Calculated properties

intermetallic CoAgRu5 in R3m / DFT-PBEsol / energy of formation 0.24 eV/atom
intermetallic Gd9ZnGa2 in Cmmm / DFT-PBEsol / density 8.384 g/cm³ / mean distance to the nearest neighbour 3.171 Å / lattice constant a 5.027 Å / lattice constant b 15.12 Å / lattice constant c 8.441 Å / mean distance from the Gd site to its first shell of neighbours 3.349 Å